DFT results

When Ti$_{2}$PbC (P6$_{3}$/mmc) is calculated with r²SCAN+DMFT at 600 K with a fixed double counting, paramagnetic, the paramagnet's gap by DMFT is 0.0 eV, the mass enhancement by DMFT is 1.14, the electronic heat capacity coefficient γ by DMFT, per formula unit is 5.8 mJ/(mol K²), the largest instantaneous local moment along one axis by DMFT is 1.56 μB and the paramagnet's largest lasting local moment along one axis by DMFT is 0.10 μB. When TaCo$_{3}$ (R$\bar{3}$m) is calculated with r2SCAN meta-GGA, the energy given off on taking up N2 is 5.02 eV per molecule and the mass that the first step takes up as N2 is 1.0 %. When Ti$_{6}$SnBi (Pm$\bar{3}$) is calculated with DFT (PBEsol), the formation energy is -0.26 eV/atom. When Fe$_{6}$CoGe (R3m) is calculated with r2SCAN meta-GGA, the largest atomic moment is 2.86 μB, the magnetisation is 2.13 T, the size of the spin polarisation at Fermi level is 39 % and the lead of parallel spins over the best other order is 45 meV per magnetic atom. We ran HSE06 hybrid DFT on InGeTe (R-3m) and found that its theoretical band gap is 0.00 eV. We ran HSE06 hybrid DFT on Zn$_{2}$Mo$_{3}$O$_{8}$ (P6$_{3}$mc) and found that its formation energy is -1.84 eV/atom. When Pt9In2Bi (P4/mmm) is calculated with r2SCAN meta-GGA, the density is 18.27 g/cm³, the energy above competing phases is 20 meV/atom, the cohesive energy is 5.17 eV/atom and the states at Fermi level is 0.48 per eV per atom. When magnesite (magnesium carbonate) (R$\bar{3}$c) is calculated with HSE06 hybrid DFT, the theoretical band gap is 7.18 eV.